Computed values

Formula  Symmetry  System  Method  Remark  Result
trigonal K₃AgSe₂O₈  #164  -  DFT (PBE)  doubtful  mh* (harmonic average over directions) 2.277 m_e
orthorhombic Cs₂LiVO₄  #36  -  r²SCAN+rVV10  doubtful  mh* (harmonic average over directions) 4.414 m_e
rhombohedral ScGaF₆  #148  -  DFT (PBE)  doubtful  mh* (harmonic average over directions) 5.003 m_e; maximum zone-centre vibrational frequency of the computational cell 649.9 cm⁻¹
ReVS3Te  Pmn21  -  PBE+D3(BJ)  doubtful: the gap is so narrow that the bands may be inverted  mh* (harmonic average over directions) 1.359 m_e
monoclinic Ti₂GeO₆  #5  -  DFT (PBEsol)  doubtful  mh* (harmonic average over directions) 2.511 m_e
tetragonal CsKH₂F₄  #97  -  RPBE  doubtful  mh* (harmonic average over directions) 5.337 m_e
cubic Hf₃ZrPt₄Ge₄  #215  -  DFT (PBE)  -  mh* (harmonic average over directions) 0.346 m_e
cubic Y₃TlZnAs₄  #215  -  DFT (PBE)  -  mh* (harmonic average over directions) 0.779 m_e
monoclinic Li₂GeSe₃  #9  -  DFT (PBE)  -  mh* (harmonic average over directions) 0.575 m_e
tetragonal HfZr₂N₄  #122  -  DFT (PBEsol)  doubtful  mh* (harmonic average over directions) 1.257 m_e
triclinic SiGe₃N₄O₂  #1  -  DFT (PBEsol)  doubtful  mh* (harmonic average over directions) 2.545 m_e
orthorhombic WMoSe₃Te  #31  -  PBE+D3(BJ)  -  mh* (harmonic average over directions) 1.089 m_e
MgCd3Zn4O8  P3m1  -  DFT (PBEsol)  -  mh* (harmonic average over directions) 0.304 m_e; ΔH_mix relative to CdZnO₂ (P3m1) and MgZnO₂ (P3m1) -0.772 meV atom⁻¹
monoclinic InGa₂Al₂As₅  #8  -  DFT (LDA)  -  mh* (harmonic average over directions) 0.126 m_e
tetragonal AlB₂P₃  #119  -  r²SCAN+rVV10  -  mh* (harmonic average over directions) 0.310 m_e
monoclinic W₂MoS₅Se  #8  free-standing 2D crystal, 2 layers  r²SCAN+D3(BJ)  -  mh* (harmonic average over directions) 1.022 m_e